| Compound | Space group | Functional | Theoretical minimum direct band gap [eV] |
|---|---|---|---|
| HfNF | P21/c | hybrid DFT (HSE06) | 4.15 |